At the r2SCAN level, P on Si's site next to a vacancy of Si in α-quartz SiO2 [P3221] (net spin 0 μB at charge -1 and 1 μB at charge -2) (remark: a lower electronic state was found; one charge is never the lowest (negative U); one vibration describes it poorly; such values missed their lab check) shows a Huang–Rhys factor for lattice relaxation after the charge-state change -2 → -1, evaluated in charge state -1 of 73, an effective vibrational energy ħΩ of the charge -1 state along the -1/-2 configuration coordinate of 34 meV and an effective vibrational energy ħΩ of the charge -2 state along the -1/-2 configuration coordinate of 19 meV.
According to DD-r2SCAN, the Hf vacancy in HfO₄Zr [Pc, No. 7] (spin-polarized, total moment 0 μB at charge state -2 and 1 μB at charge state -3, not the lowest-energy structure but a metastable one at charge state -3) (remark: a lower electronic state was found; one charge is never the lowest (negative U); one vibration describes it poorly; from an extrapolated curve; such values missed their lab check) has a Huang–Rhys factor for lattice relaxation after the charge-state change -2 → -3, evaluated in charge state -3 of 92.